Computed values

TiSi2C3 (P3m1), at 15 GPa by r2SCAN → volume 10.5 Å3/atom
hexagonal AgBaSi (P6_3/mmc, #194), in the BaCuSi lattice by r2SCAN → ρ_ab (phonon-limited, 300 K) 21.59 μΩ cm, phonon-limited electrical resistivity ρ_c at room temperature 166.5 μΩ cm, electron-phonon mass enhancement parameter λ 0.560, electronic MFP λ_e (T = 300 K) 5.177 nm
tetragonal NaTaF6 (sodium hexafluorotantalate) (P4_2/mcm, #132) by SevenNet-0 (machine-learned potential) → c11 45.73 GPa, c12 15.33 GPa, c13 13.78 GPa, c33 39.25 GPa, c44 -0.56 GPa
tetragonal Au4Ti (I4/mmm, #139) by r2SCAN (remark: doubtful: it relaxed to a cell whose proportions differ from the given one's by over 8%) → average DOS within approximately ±0.2 eV of the Fermi level 0.412 states/eV per atom, polycrystalline shear modulus in the Voigt-Reuss-Hill approximation 23.51 GPa, VRH-averaged elastic modulus E 66.50 GPa, c11 131.7 GPa, c12 122.3 GPa, c13 135.3 GPa
rhombohedral Ga4S2SeTe (R3m, #160) by r2SCAN+D3(BJ) → formation energy per atom -0.64 eV/atom
cubic AsRhZr (F-43m, #216) by evGW0@r2SCAN → calculated energy gap 1.86 eV
orthorhombic AuB2Nb2 (Cmmm, #65) by r2SCAN → mass density 10.56 g/cm^3, average distance from each atom to its closest neighbor 2.193 angstrom, unit-cell parameter a 3.052 angstrom, b-axis length 12.73 angstrom, lattice parameter c 3.272 angstrom, avg. NN distance at the Nb site (6 neighbors) 2.400 angstrom
monoclinic GeHfSiZr3 (C2, #5) by SG4 → volume 19.0 Å3/atom
Y2IrSi (Amm2) by PET-OMat-S (machine-learned potential) → minimum optical phonon frequency ω_min at the Γ point (imaginary modes negative) 94.92 cm-1
rhombohedral MgZn (R-3m, #166) by HSE06 → average DOS within approximately ±0.2 eV of the Fermi level 0.344 states/eV per atom
rhombohedral Sr2Y (R-3m, #166) by HISS → volume 47.5 Å3/atom
rhombohedral AlIn3O6 (R-3, #148) by MACE-MPA-0 (machine-learned potential) → c44 66.50 GPa, VRH Poisson's ratio 0.310, aggregate compressional wave velocity V_P 6.270 km/s, transverse sound velocity v_t of the polycrystalline aggregate 3.293 km/s, elastic-constant Debye temperature T_D 475.7 K
monoclinic BaFMgO4P (C2/c, #15) by WC → volume 13.2 Å3/atom
tetragonal CuOSc2Zr (P4/mmm, #123) by LDA → c33 312.1 GPa, c44 64.27 GPa, VRH Poisson's ratio 0.259, aggregate compressional wave velocity V_P 6.593 km/s, transverse sound velocity v_t of the polycrystalline aggregate 3.759 km/s, elastic-constant Debye temperature T_D 499.2 K
tetragonal C2N2Nb3Ti (I4/mmm, #139) by r2SCAN → unit-cell parameter a 4.410 angstrom, lattice parameter c 8.814 angstrom, mass density 7.336 g/cm^3, average distance from each atom to its closest neighbor 2.184 angstrom
tetragonal GaNbZn2 (P4/mmm, #123), -0.75% uniaxial deformation along [100] by HSE06 → volume 15.1 Å3/atom
trigonal AlAs2Ga3Sb2 (P3m1, #156), -3% biaxial strain parallel to (11-20), zero out-of-plane strain by PET-MAD-S 1.6 (machine-learned potential) → minimum optical phonon frequency ω_min at the Γ point (imaginary modes negative) 39.92 cm-1
NbWTiC3 (Cm) by r2SCAN → mass density 9.112 g/cm^3, average distance from each atom to its closest neighbor 2.176 angstrom, unit-cell parameter a 7.526 angstrom, b-axis length 2.985 angstrom, lattice parameter c 6.020 angstrom, lattice angle β of the conventional cell 103.7 deg
monoclinic PbRb2S4Th (P2/m, #10) by r2SCAN+SOC → formation energy per atom -1.63 eV/atom
orthorhombic Cs2PdS2 (Immm, #71) by RS-DDH+SOC → calculated energy gap 2.52 eV
monoclinic BGa2InSb4 (Pm, #6) by r2SCAN → volume 27.5 Å3/atom
hexagonal Co2In3Ta3 (P-62m, #189) by MACE-MPA-0 (machine-learned potential) → c44 71.87 GPa, VRH Poisson's ratio 0.332, aggregate compressional wave velocity V_P 4.438 km/s, transverse sound velocity v_t of the polycrystalline aggregate 2.227 km/s, elastic-constant Debye temperature T_D 288.9 K
monoclinic BaCd2Sb4Sr3 (Cm, #8) by PBEsol → calculated energy gap 0.61 eV
tetragonal Al3Mo2Pt2Ti (P4mm, #99) by HSE06 → formation energy per atom -0.60 eV/atom